DFT results

ordered SbSi0.75Ge0.25S (space group I-42m); HSE06; theoretical Eg: 0.00 eV
ordered Sc0.5In0.5N (space group Pmmn); r2SCAN; theoretical Eg: 2.19 eV
AgCs2I (space group P4/mmm); GW (G₀W₀@r²SCAN); theoretical Eg: 2.24 eV
AuB (space group P-3m1); TM; theoretical Eg: 0.00 eV
Cd5La (space group P6/mmm), same cell size and shape as LaAg5; WC; theoretical Eg: 0.00 eV
ordered Ag2Si0.5Ge0.5Se3 (space group Cm); HSE06; theoretical Eg: 0.23 eV
ordered Cd0.5Mg0.5O (space group P6_3/mmc); r²SCANh; theoretical Eg: 0.54 eV
ordered Ba0.5Ca0.5AuAg (space group P-3m1), external pressure of 8 GPa; HSE06; theoretical Eg: 0.00 eV